Simulation summary

## YZr3 [P4/mmm]
DFT (PBEsol) results
remark: without LO-TO splitting
maximum zone-center phonon frequency (no LO-TO splitting): 179 cm^-1

## Hf3S3Se2Te [P3m1], +2.25% biaxial strain in the (0001) plane
HISS results
theoretical Eg^dir: 1.039 eV

## Nb2BP [P63/mmc]
MS-PBEl results
heat of formation: -0.83 eV/atom

## GeSe2 (germanium diselenide) [R-3m]
r²SCAN+D3(BJ) results
remark: doubtful: it relaxed to a cell whose proportions differ from the given one's by over 8%; without LO-TO splitting
maximum zone-center phonon frequency (no LO-TO splitting): 293 cm^-1

## Hg2Zn5S5Te2 [R3m]
PET-OMat-S (machine-learned potential) results
remark: without LO-TO splitting
maximum zone-center phonon frequency (no LO-TO splitting): 313 cm^-1

## LuB [P2_1/m]
hybrid DFT (HSE06) results
theoretical band gap: 0.00 eV

## LaYPt2 [Amm2]
hybrid DFT (HSE06) results
theoretical band gap: 0.00 eV

## KTlAgTaSe4 [I222]
DD-r²SCANH results
theoretical band gap: 2.91 eV